Calculated properties

LDA gives WMoS3Se (P3m1) (+2.4% biaxial strain in the (0001) plane, other dimensions held) a reciprocal of the direction-averaged inverse hole effective mass of 0.662 m₀.
GGA-PBE gives rhombohedral HfSiC2 (R3m, #160) a reciprocal of the direction-averaged inverse hole effective mass of 1.306 m₀, an elastic constant C11 of 284.0 GPa, an elastic constant C12 of 90.04 GPa, an elastic constant C13 of 94.14 GPa and an elastic constant C33 of 361.1 GPa.
vdW-DF-C09 predicts that monoclinic MgCdZn2O4 (Pm, #6) has a reciprocal of the direction-averaged inverse hole effective mass of 0.519 m₀.
WC predicts that tetragonal MgCd2ZnSe4 (I-4, #82) (+1.2% equibiaxial strain in (001)) has a reciprocal of the direction-averaged inverse hole effective mass of 0.257 m₀.